compound & symmetry & system & functional & remark & result \\
\hline
amorphous SiO2 with 4.1 F per nm² & - & MoCl5 adsorbed, 1.45 nm² cell & rev-vdW-DF2//r2SCAN+rVV10 & not checked against measurements; one patch of a glass that a learned potential made; the slab has a lower form & non-dissociative adsorption energy (negative if bound) -0.52 eV \\
gas-phase dissociative electron attachment e⁻ + Ni(dmap)2 → Ni(dmap) + dmap⁻ & - & dmap: 1-dimethylamino-2-propoxo & r2SCAN-D4//ωB97X-D3(BJ) & not checked against measurements & reaction threshold energy from thermochemistry at 0 K 2.94 eV \\
a single Ru adatom at a B step (with a triangular microfacet), with In in every third site of its edge, of Ru(0001) & - & - & transition-state theory on PBEsol & the same calculation in r2SCAN+rVV10 missed its lab check on barriers; the adatom is metastable, as it's lower once it enters or rearranges the surface; functionals disagree on its spin; the added element's arrangement is assumed & hopping rate per path for step descent at 25 °C 0.0012 s⁻¹; hopping rate per path for step descent at 100 °C 1.5 s⁻¹; hopping rate per path for step descent at 250 °C 4900 s⁻¹; hopping rate per path for step descent at 400 °C 440000 s⁻¹ \\
unsupported 6-cation-layer HfO$_2$ (100) slab cleaved from the centrosymmetric orthorhombic Pbcn phase & - & indexed on a 4.9 × 5.7 × 5.2 Å cell, with 1 × (O replaced by 2 F) on each face per 30 Å² cell & r2SCAN+rVV10 & not checked against measurements; the k-mesh can miss a band edge & bulk-referenced electron affinity (average of the two surfaces) 3.48 eV \\
F_O in low-density a-InGaZnO$_4$ (5.24 g/cm³) & - & at an O site originally bonded to Zn at 1.99 Å, Zn at 2.00 Å, In at 2.05 Å, In at 2.16 Å & DFT (r2SCAN) & a learned potential made the glass; not checked against measurements; one site in one model & energy change on filling the oxygen vacancy from ½F$_2$ (charge 0 before and +1 after, Fermi level at the conduction band edge, negative if favourable) -4.14 eV; energy change on filling the oxygen vacancy from ½F$_2$ (charge +2 before and +1 after, Fermi level at the conduction band edge, negative if favourable) -3.98 eV \\
appearance of H⁺ from gaseous SiH$_2$(NH$_2$) under electron impact (co-products: SiH(NH$_2$) + 2 e⁻) & - & - & B2GP-PLYP-D3(BJ)//ωB97X-D3(BJ) & not checked against measurements & reaction threshold energy from thermochemistry at 0 K 15.75 eV \\
polar orthorhombic Pca2_1 phase of HfO$_2$ with 12.5% of its cations replaced by Al clustered on neighbouring sites and 3.12% of its O sites vacant for charge compensation & - & stress-free, Hf28Al4O62 cell, uniform polarization reversal with oxygen crossing the cation planes, through Pbcm & HSE06 on r2SCAN+rVV10 geometries & not checked against measurements & polarization switching barrier 201.9 meV per formula unit \\
Al-doped tetragonal (P42/nmc) Hf$_{0.5}$Zr$_{0.5}$O$_2$ with Al on 12.5% of cation sites and compensating vacancies on 3.12% of O sites & - & clamped to the polar phase's (111) plane at +2% biaxial strain, in its own lowest orientation, one quasi-random Hf14Zr14Al4O62 cell & r2SCAN+rVV10 & this method missed its lab check; the tetragonal cell is distorted, and is tetragonal only on average & average low-frequency dielectric constant at constant strain 27.4; clamped static out-of-plane κ for a fourfold axis about 55° to the film normal 23.0; minimum principal value of the static relative permittivity tensor at fixed strain 19.8; intermediate principal low-frequency dielectric constant at constant strain, ionic plus electronic 28.7; highest principal component of the static clamped-strain permittivity 33.7 \\
clean copper (111) surface & - & reaction Hf(NMe2)4 → C8H23HfN4* + H* (by C-H scission; Hf(NMe2)4 = tetrakis(dimethylamido)hafnium) at a full inhibitor layer of thiophene (bound by thiophene → C4H3S* + ½ H2; 4.7 per nm²), 1.48 nm² cell, gas at 10 Pa & transition-state theory on optB88-vdW//r2SCAN+rVV10 & not checked against measurements; a product has no bond to the surface, and might desorb; an unconfirmed saddle; assumes that the H is carried off; the inhibitors move aside, over an unknown barrier; with estimated vibrations & log₁₀ of the net reaction rate per surface site (s⁻¹) at 150 °C, side reactions ignored -20.7; log₁₀ of the net reaction rate per surface site (s⁻¹) at 250 °C, side reactions ignored -17.7; log₁₀ of the net reaction rate per surface site (s⁻¹) at 350 °C, side reactions ignored -15.7 \\
gas-phase reaction Al(CH3CH(CH3)O)(CH3)2 + SiCl(OSiH3)3 → Al(CH3)2Cl + Si(OSiH3)3(OCH(CH3)2) & - & second reactant: a molecular model of a chloride; surface modeled: silica & ωB97M-V//ωB97X-D3(BJ) & not checked against measurements & enthalpy change from reactants to products at 298 K -50.4 kJ mol⁻¹; Gibbs free energy of reaction at 100 °C and 1 bar -39.6 kJ mol⁻¹; Gibbs free energy of reaction at 200 °C and 1 bar -37.0 kJ mol⁻¹; Gibbs free energy of reaction at 300 °C and 1 bar -34.6 kJ mol⁻¹; Gibbs free energy of reaction at 400 °C and 1 bar -32.1 kJ mol⁻¹ \\
*MoOCl$_4$ → *MoCl$_4$ + *O on CH$_3$*-precovered Mo(110), 7.1 CH$_3$* nm⁻² & - & 1.12 nm² cell & rev-vdW-DF2 & this method missed its lab check on clean surfaces' barriers; the layer rearranges into a higher form than its reference, and a lower one may exist; the barrier may be too high, as the path starts above the reactants' lowest state & E$_{TS}$ − E$_{IS}$, with the adsorbed reactant as initial state 0.82 eV \\
alpha-Al2O3 & R-3c & C on O's site next to a vacancy of O, charge +1, spin 1/2, about C1 symmetry, nucleus: Al with 5 O at 1.84 to 2.06 Å and 1 C at 2.08 Å, 2.08 Å from the atom with the most spin & hybrid DFT (HSE06) & the isotropic part lacks core polarization & isotropic component of the aluminum-27 hyperfine interaction 77.7 MHz; ²⁷Al dipolar hyperfine coupling b (A$_∥$ = a$_{iso}$ + 2b) 8.23 MHz \\